First-principles data

gas-phase reaction Ru(acac)3 + HF → RuF(acac)2 + Hacac, acac: acetylacetonato by r2SCAN-D4//PBE0-D3(BJ) (remark: not checked against measurements) → reaction enthalpy change, ΔH_rxn (298 K) 120.4 kJ mol⁻¹
gas-phase reaction WO2I2 + NH3 → WO2I(NH2) + HI by PBE0-D3(BJ) (remark: not checked against measurements) → reaction enthalpy change, ΔH_rxn (298 K) 32.7 kJ mol⁻¹, ΔS of reaction at T = 298 K and p = 1 bar 2 J/(mol K)
the gas-phase reaction SiH3Cl → SiH2Cl + H by rev-vdW-DF2//PBE0-D3(BJ) (remark: not checked against measurements) → molar enthalpy of reaction at 298 K 371.9 kJ mol⁻¹
gas-phase reaction Cu(hfac)2 → Cu(hfac) + hfac, hfac: hexafluoroacetylacetonate by r2SCAN-D4//PBE0-D3(BJ) (remark: not checked against measurements) → molar enthalpy of reaction at 298 K 347.7 kJ mol⁻¹
gas-phase reaction Al(N(CH3)2)2(Me-amd) → AlH(N(CH3)2)(Me-amd) + CH3NCH2, Me-amd: N,N'-dimethylacetamidinate by r2SCAN+rVV10//PBE0-D3(BJ) (remark: not checked against measurements) → molar enthalpy of reaction at 298 K 170.6 kJ mol⁻¹
gas-phase reaction Ti(N(CH3)2)4 → TiH(N(CH3)2)3 + CH3NCH2 by r2SCAN+rVV10//PBE0-D3(BJ) (remark: not checked against measurements) → molar enthalpy of reaction at 298 K 198.2 kJ mol⁻¹
the gas-phase reaction Al(CH3)2F → Al(CH3)F + CH3 by r2SCAN-D4//PBE0-D3(BJ) (remark: not checked against measurements) → molar enthalpy of reaction at 298 K 322.5 kJ mol⁻¹
gas-phase oxidative addition IrCp(CO) + H2O → IrHCp(OH)(CO) by CCSD(T)//ωB97X-D3(BJ) (remark: the same calculation in ωB97M-V missed its lab check on transition metals' reaction enthalpies; strong spin-orbit coupling is left out) → enthalpy change from reactants to products at 298 K -136.0 kJ mol⁻¹